Calculated properties

VNbSe<sub>4</sub> [P2/m], 2D form, 2-layer; PBE+D3(BJ); total magnetic moment per atom 0.19 Bohr magnetons per atom
LiCu2F5 [Cmcm], (001) surface, 9.7 Å film; DFT-r2SCAN; IP 7.80 eV
PdNi<sub>2</sub> [P-3m1]; DFT-PBEsol; total magnetic moment per atom 0.55 Bohr magnetons per atom
In<sub>4</sub>SbP<sub>3</sub> [P-43m]; r2SCAN+rVV10; calculated largest energy gap near the Fermi level 0.309 eV; calculated HOMO-LUMO gap 0.309 eV
AlInGa2P4 [No. 121]; DFT-PBEsol; calculated largest energy gap near the Fermi level 1.439 eV; calculated HOMO-LUMO gap 1.439 eV
Si12ON15 [P1]; DFT-PBE; a-axis length 5.716 Å; lattice constant b 7.819 Å; c-axis lattice parameter 7.826 Å
Fe<sub>2</sub>Co<sub>3</sub> [I4/mmm]; PET-OMat-S (machine-learned potential); volume 11.4 Å³ per atom
Si3C2Ge [Pmm2], neutral C vacancy (site 1 of 3), 24-atom cell, from the pure elements; WC (remark: doubtful: it includes the strain energy of another functional's geometry); ΔE<sub>f</sub> 2.02 eV